monoclinic ordered In0.8Al0.2P (Cm), Ti(In) (site 4 of 4), 1/12 substitution
functional: PBE
lattice constant a: 7.155 Å
lattice constant b: 4.132 Å
lattice constant c: 17.07 Å
mean distance from the doped site to its 4 nearest neighbours: 2.432 Å
change in volume per atom: -1.008 %

SrAg4PbO4 (C2)
functional: PBE
lattice constant a: 8.927 Å
lattice constant b: 8.990 Å
lattice constant c: 6.412 Å

tetragonal ordered CuIn0.5Ga0.5S2 (I-4)
functional: PBE
lattice constant a: 5.471 Å
lattice constant c: 10.95 Å

rhombohedral manganous sulfide (MnS) (R-3m), P(S), 1/14 substitution
functional: PBEsol
lattice constant a: 3.561 Å
lattice constant c: 8.592 Å
mean distance from the doped site to its 6 nearest neighbours: 2.392 Å
change in volume per atom: -1.561 %